DFT results

## rhombohedral Sn₄CuNi₂(101̄1) slab in R3̄m, 10.7-Å-thick slab
LDA results
electron work function: 4.43 eV

## orthorhombic In₃Ag₅ in Cmmm, point defect Cd_In (next to 8 Ag and 4 In), 1 out of 12
r2SCAN results
electronic DOS in a window of about ±0.4 eV centered on the Fermi energy: 0.290 states/eV per atom

## TiNiP in Pnma, (001) surface, 3.4 Å film
r2SCAN results
surface energy γ: 2.27 J/m²

## orthorhombic PdZrSi in Pnma, point defect Li_Pd, 1 out of 8
r2SCAN results
calculated energy gap between occupied and unoccupied states: 0.000 eV

## cubic USi₃(311) slab in Pm3̄m, 12.0-Å-thick slab
LDA+SOC results
electron work function: 4.19 eV

## tetragonal Sn₆SiO₈ in I4̄m2, point defect Li_Sn, 1 out of 12
B1WC results
calculated energy gap between occupied and unoccupied states: 0.000 eV

## wolframite-type TaInO₄, point defect Pt_In, 25% Pt-doped
r2SCAN results
total magnetization of the cell: 1 μB
largest atomic spin magnetic moment: 0.575 μB

## La2CoCuC in P4/mmm, neutral Co vacancy, 30-atom cell, from the pure elements
HSE06 results
remark: doubtful: it includes the strain energy of another functional's geometry
formation enthalpy: 2.65 eV

## hexagonal Pt₃Ti₅ in P6₃/mcm, point defect Va_Ti⁰ (8-fold site), 32-site supercell
r2SCAN+SOC results
electronic DOS in a window of about ±0.4 eV centered on the Fermi energy: 0.974 states/eV per atom

## tetragonal ZnRu₂V in P4/mmm
HSE06 results
bulk modulus B0: 238 GPa

## RuFeP4 in P2/m, (110) surface, 7.3 Å film
r2SCAN+rVV10 results
electron work function: 5.02 eV

## MnCoSe2 in P-4m2, sheet, 2 layers
HSE06 results
remark: doubtful
calculated bandgap energy: 0.74 eV

## tetragonal Pd₂Co₅Fe₇ in P4/mmm
mBEEF results
electronic DOS in a window of about ±0.4 eV centered on the Fermi energy: 0.556 states/eV per atom
spin polarization near the Fermi level: -54.69 %
largest atomic spin magnetic moment: 3.109 μB

## monoclinic Zn₅Ag₂Au₅ in C2/m, point defect Pd_Au (next to 4 Ag, 2 Au and 6 Zn), 1 out of 15
PBEsol results
energy of substitution: -0.53 eV

## tetragonal Zn₅SSe₂Te₂(100) slab in I4̄m2, 8.2-Å-thick slab
HISS+SOC results
VBM depth below vacuum: 5.92 eV

## Ti₂CO, (110)-oriented slab, approximately 8 Å thick
rev-vdW-DF2 results
electronic DOS in a window of about ±0.2 eV centered on the Fermi energy: 0.491 states/eV per atom

## tetragonal PdCs₂F₄ in P4/mmm, point defect Sr_Cs, 1 out of 8
LDA results
total magnetization of the cell: 1 μB
largest atomic spin magnetic moment: 0.165 μB

## Cs4ZnCd3As4 in I-42m
M06-2X results
calculated bandgap energy: 3.00 eV

## ScZr2Co, (100) film, about 9 Å thick (on the ordered crystal's own axes)
PBEsol results
electron work function: 3.61 eV

## tetragonal AlAu₄Ti₃(100) slab in I4/mmm, 8.8-Å-thick slab
r2SCAN results
remark: doubtful
electron work function: 4.18 eV

## monoclinic Mo₂WS₅Te in Cm
PBEsol results
remark: doubtful: it includes the strain energy of another functional's geometry
formation energy: -0.82 eV per atom

## monoclinic In₂AuAg₃MgCa in Cm
r2SCAN results
electronic DOS in a window of about ±0.4 eV centered on the Fermi energy: 0.316 states/eV per atom
E_mix (ref. CaMgAu₄In₂ and CaMgAg₄In₂, both R3̄m): 2.550 meV/atom

## cubic SnCaF₆ in Fm3̄m, point defect Si_Sn, 1 out of 4
PBEsol results
energy of substitution: -3.27 eV

## tetragonal VSc₂O₅ in I4̄, point defect In_V (4-fold site), 1 out of 5
r2SCAN results
total magnetization of the cell: 3 μB
largest atomic spin magnetic moment: 0.629 μB